trigonal SSeTe2Ti2 (#156), -3.6% biaxial strain in the (0001) plane by LDA (VWN) -> density of states within about 0.2 eV of the Fermi level 0.485 states/eV per atom
Hf$_3$Zr (Cmmm) by LDA (VWN) -> density of states within about 0.2 eV of the Fermi level 1.538 states/eV per atom, mean Fermi velocity 4.247 10⁵ m/s
beta-MoGe$_2$, uniaxial [001] strain of +0.8% by DFT-PBEsol -> density of states within about 0.2 eV of the Fermi level 0.255 states/eV per atom, mean Fermi velocity 3.963 10⁵ m/s, energy relative to the unstrained cell 0.946 meV/atom, uniaxial stress, positive in tension 2.487 GPa
IrRhZnAl (F-43m) by DFT (r2SCAN) -> density of states within about 0.2 eV of the Fermi level 0.237 states/eV per atom, mean Fermi velocity 9.661 10⁵ m/s, Drude plasma energy (mean over directions) 6.655 eV, resistivity times mean free path, ρλ (mean over directions) 10.95 10⁻¹⁶ Ω m²
V4PdZn (P4/mmm) by rSCAN -> density of states within about 0.2 eV of the Fermi level 0.992 states/eV per atom
Hf$_2$AlC (R3m) by r2SCAN+SOC -> density of states within about 0.2 eV of the Fermi level 0.274 states/eV per atom, mean Fermi velocity 5.713 10⁵ m/s
Fe$_4$PtNi (Cmmm) by PBEsol+SOC -> density of states within about 0.2 eV of the Fermi level 0.924 states/eV per atom, largest spin moment on one atom 2.561 μB, largest orbital moment on one atom, in size 0.064 μB
Ca$_3$InN (Pm$\bar{3}$m) by hybrid DFT (HSE06) -> density of states within about 0.2 eV of the Fermi level 0.495 states/eV per atom
Ir$_2$In$_2$B (Immm), at p = 4.5 GPa by r2SCAN+SOC -> density of states within about 0.2 eV of the Fermi level 0.302 states/eV per atom
PtPd$_3$ (I4/mmm) by DFT (r2SCAN) -> density of states within about 0.2 eV of the Fermi level 1.965 states/eV per atom, mean Fermi velocity 2.655 10⁵ m/s, Drude plasma energy (mean over directions) 6.759 eV, Drude plasma energy (in the basal plane) 6.921 eV, Drude plasma energy (along c) 6.423 eV, resistivity times mean free path, ρλ (mean over directions) 4.660 10⁻¹⁶ Ω m²
TaSe2 (R-3m) by optB88-vdW -> density of states within about 0.2 eV of the Fermi level 0.567 states/eV per atom, mean Fermi velocity 4.735 10⁵ m/s
Ag, (110)-plane biaxial strain: +0.75% by r2SCAN+D4 -> density of states within about 0.2 eV of the Fermi level 0.256 states/eV per atom, mean Fermi velocity 14.75 10⁵ m/s, Drude plasma energy (mean over directions) 9.353 eV, resistivity times mean free path, ρλ (mean over directions) 8.488 10⁻¹⁶ Ω m², energy relative to the unstrained cell 0.813 meV/atom, mean in-plane stress, positive in tension 1.200 GPa [observed: unstrained Ag (Fm-3m): plasma energy = 9.2 eV (Drude fit with constant interband permittivity)]
W$_3$MoRu$_2$ (Cmmm) by BEEF-vdW -> density of states within about 0.2 eV of the Fermi level 0.850 states/eV per atom
Ca$_2$PtAu (Amm2) by DFT-PBEsol -> density of states within about 0.2 eV of the Fermi level 0.358 states/eV per atom, mean Fermi velocity 6.191 10⁵ m/s, Drude plasma energy (mean over directions) 4.499 eV, resistivity times mean free path, ρλ (mean over directions) 18.15 10⁻¹⁶ Ω m²
Pt$_2$AsTe (P$\bar{6}$m2) by AM05 -> density of states within about 0.2 eV of the Fermi level 0.636 states/eV per atom, mean Fermi velocity 5.275 10⁵ m/s
Zn$_3$SiAl (P6$_3$mc), at the lattice parameters of Zn$_3$GaAl by SG4 (remark: doubtful: the k-mesh, or the interpolation on it, may be too coarse) -> density of states within about 0.2 eV of the Fermi level 0.283 states/eV per atom
Nb$_3$W (Pm$\bar{3}$n), [001], [110] shear strain component = +2.25% by optB86b-vdW -> density of states within about 0.2 eV of the Fermi level 1.220 states/eV per atom, energy relative to the unstrained cell -0.139 meV/atom, shear stress 0.004 GPa
YSi$_2$ (I4/mmm) by hybrid DFT (HSE06) -> density of states within about 0.2 eV of the Fermi level 0.285 states/eV per atom, mean Fermi velocity 9.446 10⁵ m/s
Ti$_2$S$_3$ (R$\bar{3}$m) by r2SCAN+rVV10 -> density of states within about 0.2 eV of the Fermi level 0.435 states/eV per atom
Pb$_2$CGe (P6$_3$mc) by hybrid DFT (HSE06) -> density of states within about 0.2 eV of the Fermi level 0.251 states/eV per atom
WPd$_2$ (Immm), at the lattice parameters of NbPd$_2$ by DFT (r2SCAN) -> density of states within about 0.2 eV of the Fermi level 0.550 states/eV per atom, mean Fermi velocity 5.065 10⁵ m/s
Nb$_2$Zr$_4$B$_3$C (C2) by hybrid DFT (HSE06) -> density of states within about 0.2 eV of the Fermi level 0.475 states/eV per atom
Hf$_2$ZnN (R$\bar{3}$m), (0001)-plane biaxial strain: +2.4% by hybrid DFT (HSE06) -> density of states within about 0.2 eV of the Fermi level 0.281 states/eV per atom, mean Fermi velocity 6.269 10⁵ m/s, energy relative to the unstrained cell 16.92 meV/atom, mean in-plane stress, positive in tension 7.403 GPa
Ta2Fe (P-3m1), at 2.5 GPa by DFT (r2SCAN) -> density of states within about 0.2 eV of the Fermi level 0.417 states/eV per atom
TiAgB (Cmcm), (100)-plane biaxial strain: +1.2% by AM05 -> density of states within about 0.2 eV of the Fermi level 0.444 states/eV per atom
Si$_4$CGe$_3$ (Amm2), at p = 6 GPa by DFT-PBEsol -> density of states within about 0.2 eV of the Fermi level 0.093 states/eV per atom
ScZrRhCu (F-43m), +2.25% biaxial strain in the (001) plane, other dimensions held by hybrid DFT (HSE06) -> density of states within about 0.2 eV of the Fermi level 0.585 states/eV per atom, mean Fermi velocity 4.859 10⁵ m/s, energy relative to the unstrained cell 15.71 meV/atom, mean in-plane stress, positive in tension 6.219 GPa
VGeP (I4mm) by DFT (LDA) -> density of states within about 0.2 eV of the Fermi level 0.457 states/eV per atom, mean Fermi velocity 3.302 10⁵ m/s
InGa$_3$P$_2$Sb$_2$ (P3m1), (0001)-plane biaxial strain: +3% by r2SCAN+SOC -> density of states within about 0.2 eV of the Fermi level 0.030 states/eV per atom, energy relative to the unstrained cell 19.48 meV/atom, mean in-plane stress, positive in tension 3.808 GPa
Ta3In (P4/mmm), +1.6% uniaxial strain along [001] by DFT-PBEsol -> density of states within about 0.2 eV of the Fermi level 0.540 states/eV per atom, mean Fermi velocity 3.778 10⁵ m/s, Drude plasma energy (mean over directions) 3.805 eV, Drude plasma energy (in the basal plane) 4.261 eV, Drude plasma energy (along c) 2.667 eV, resistivity times mean free path, ρλ (mean over directions) 16.95 10⁻¹⁶ Ω m²
Sc2SeS (R-3m) by SOGGA -> density of states within about 0.2 eV of the Fermi level 0.481 states/eV per atom, mean Fermi velocity 4.333 10⁵ m/s
TaWZr$_2$C$_4$ (P2/m) by HISS+SOC -> density of states within about 0.2 eV of the Fermi level 0.233 states/eV per atom